Computed values

PET-MAD-S 1.6 (machine-learned potential) predicts that hexagonal Y₃RuGa₃Ge₂ (P6̄2m) has a wavenumber of the lowest-lying optical phonon at the Brillouin zone centre (negative if imaginary) of 111.1 cm⁻¹.